Ba2ZrSnO6 (Fm-3m) / r²SCAN / rms vibrational amplitude of barium along a single axis at T = 298 K: 0.078 Å / rms vibrational amplitude of zirconium along a single axis at T = 298 K: 0.054 Å / rms vibrational amplitude of tin along a single axis at T = 298 K: 0.050 Å / rms vibrational amplitude of oxygen along a single axis at T = 298 K: 0.088 Å
Cu2GaAlS4 (I-42m) / r²SCAN / rms vibrational amplitude of copper along a single axis at T = 298 K: 0.117 Å / rms vibrational amplitude of gallium along a single axis at T = 298 K: 0.089 Å / rms vibrational amplitude of aluminum along a single axis at T = 298 K: 0.088 Å / rms vibrational amplitude of sulfur along a single axis at T = 298 K: 0.087 Å
UTiNb2O10 (Fddd) / r²SCAN / rms vibrational amplitude of uranium along a single axis at T = 298 K: 0.085 Å / rms vibrational amplitude of titanium along a single axis at T = 298 K: 0.079 Å / rms vibrational amplitude of niobium along a single axis at T = 298 K: 0.071 Å / rms vibrational amplitude of oxygen along a single axis at T = 298 K: 0.108 Å
Mn2VF6 (P4_2/mnm) / r²SCAN+U / rms vibrational amplitude of manganese along a single axis at T = 298 K: 0.091 Å / rms vibrational amplitude of vanadium along a single axis at T = 298 K: 0.082 Å / rms vibrational amplitude of fluorine along a single axis at T = 298 K: 0.117 Å
LiErGe (P-62m) / r²SCAN / rms vibrational amplitude of lithium along a single axis at T = 298 K: 0.109 Å / rms vibrational amplitude of erbium along a single axis at T = 298 K: 0.081 Å / rms vibrational amplitude of germanium along a single axis at T = 298 K: 0.081 Å
Zn2PdO4 (P4_122) / r²SCAN / rms vibrational amplitude of zinc along a single axis at T = 298 K: 0.077 Å / rms vibrational amplitude of palladium along a single axis at T = 298 K: 0.054 Å / rms vibrational amplitude of oxygen along a single axis at T = 298 K: 0.073 Å
AgZnGaF6 (P-31c) / r²SCAN / rms vibrational amplitude of silver along a single axis at T = 298 K: 0.130 Å / rms vibrational amplitude of zinc along a single axis at T = 298 K: 0.121 Å / rms vibrational amplitude of gallium along a single axis at T = 298 K: 0.111 Å / rms vibrational amplitude of fluorine along a single axis at T = 298 K: 0.140 Å
Cs2Ag2ZrTe4 (C222) / r²SCAN+rVV10 / rms vibrational amplitude of cesium along a single axis at T = 298 K: 0.161 Å / rms vibrational amplitude of silver along a single axis at T = 298 K: 0.154 Å / rms vibrational amplitude of zirconium along a single axis at T = 298 K: 0.108 Å / rms vibrational amplitude of tellurium along a single axis at T = 298 K: 0.132 Å
Cs3PuO4(OH)2·3H2O (C2/c) / r²SCAN / rms vibrational amplitude of cesium along a single axis at T = 298 K: 0.151 Å / rms vibrational amplitude of plutonium along a single axis at T = 298 K: 0.111 Å / rms vibrational amplitude of oxygen along a single axis at T = 298 K: 0.157 Å / rms vibrational amplitude of hydrogen along a single axis at T = 298 K: 0.191 Å
Sr6N2Te3 (I4/mmm) / r²SCAN+rVV10 / rms vibrational amplitude of strontium along a single axis at T = 298 K: 0.111 Å / rms vibrational amplitude of nitrogen along a single axis at T = 298 K: 0.098 Å / rms vibrational amplitude of tellurium along a single axis at T = 298 K: 0.107 Å
SrGaGe (P6_3/mmc) / r²SCAN / rms vibrational amplitude of strontium along a single axis at T = 298 K: 0.099 Å / rms vibrational amplitude of gallium along a single axis at T = 298 K: 0.110 Å / rms vibrational amplitude of germanium along a single axis at T = 298 K: 0.096 Å
Ba4O3F2 (C2/m) / r²SCAN / rms vibrational amplitude of barium along a single axis at T = 298 K: 0.107 Å / rms vibrational amplitude of oxygen along a single axis at T = 298 K: 0.117 Å / rms vibrational amplitude of fluorine along a single axis at T = 298 K: 0.127 Å
alpha-sodium aluminum dioxide / r²SCAN / rms vibrational amplitude of sodium along a single axis at T = 298 K: 0.081 Å / rms vibrational amplitude of aluminum along a single axis at T = 298 K: 0.057 Å / rms vibrational amplitude of oxygen along a single axis at T = 298 K: 0.062 Å
ErMn2O5 (Pbam) / r²SCAN+U / rms vibrational amplitude of erbium along a single axis at T = 298 K: 0.060 Å / rms vibrational amplitude of manganese along a single axis at T = 298 K: 0.056 Å / rms vibrational amplitude of oxygen along a single axis at T = 298 K: 0.071 Å
Sr2OTe (P4/nmm) / r²SCAN+rVV10 / rms vibrational amplitude of strontium along a single axis at T = 298 K: 0.105 Å / rms vibrational amplitude of oxygen along a single axis at T = 298 K: 0.099 Å / rms vibrational amplitude of tellurium along a single axis at T = 298 K: 0.107 Å
ahlfeldite (NiSeO3·2H2O) / r²SCAN+U / rms vibrational amplitude of nickel along a single axis at T = 298 K: 0.087 Å / rms vibrational amplitude of hydrogen along a single axis at T = 298 K: 0.166 Å / rms vibrational amplitude of selenium along a single axis at T = 298 K: 0.085 Å / rms vibrational amplitude of oxygen along a single axis at T = 298 K: 0.109 Å